Calculated properties

dissociative electron attachment to gas-phase NbO₂(OH) forming OH⁻ and NbO₂; CCSD(T)//ωB97X-D3(BJ) (remark: not checked against measurements; some of this molecule's thresholds have a large triples correction); thermochemical threshold at 0 K: 3.13 eV
gas-phase ion-pair formation e⁻ + AsMe2(NCO) → AsMe(NCO)⁺ + CH3⁻ + e⁻; PBE0-D3(BJ)//ωB97X-D3(BJ) (remark: not checked against measurements); thermochemical threshold at 0 K: 10.71 eV